Computed values

Task: estimate the an optimally tuned hybrid (PBE-based, with a spin-orbit correction) result for TlCu3In6SiTe13 (space group P1).
Answer: computed smallest vertical gap minus fundamental gap at the optimally tuned hybrid level 0.00 eV

Task: estimate the an optimally tuned hybrid (PBE-based) result for DySF (space group P4/nmm, No. 129) (remark: 4f levels left out).
Answer: computed smallest vertical gap minus fundamental gap at the optimally tuned hybrid level 0.00 eV, SR exact-exchange weight from optimal tuning 30.4 % and spread of the WF selected for tuning 2.70 Å²

Q: What does an optimally tuned hybrid (PBE-based, with a spin-orbit correction) give for ordered In1.5Al0.5F3 (space group R-3, No. 148)?
A: The computed smallest vertical gap minus fundamental gap at the optimally tuned hybrid level is 0.46 eV.

Q: What does an optimally tuned hybrid (PBE-based) give for Ti2CaO5 (space group Cmcm, No. 63)?
A: The computed smallest vertical gap minus fundamental gap at the optimally tuned hybrid level is 0.08 eV, the SR exact-exchange weight from optimal tuning is 22.5 % and the spread of the WF selected for tuning is 1.13 Å².

Q: What does an optimally tuned hybrid (PBE-based) give for MgLiP7 (space group P2_13, No. 198)?
A: The computed smallest vertical gap minus fundamental gap at the optimally tuned hybrid level is 0.24 eV, the SR exact-exchange weight from optimal tuning is 22.1 % and the spread of the WF selected for tuning is 4.83 Å².

Task: estimate the an optimally tuned hybrid (PBE-based, with a spin-orbit correction) result for ZnO.
Answer: computed smallest vertical gap minus fundamental gap at the optimally tuned hybrid level 0.00 eV

Task: estimate the an optimally tuned hybrid (PBE-based, with a spin-orbit correction) result for Ga2O3 (space group R-3, No. 148).
Answer: computed smallest vertical gap minus fundamental gap at the optimally tuned hybrid level 0.09 eV

Task: estimate the an optimally tuned hybrid (PBE-based, with a spin-orbit correction) result for cubic K2CsSb.
Answer: computed smallest vertical gap minus fundamental gap at the optimally tuned hybrid level 0.00 eV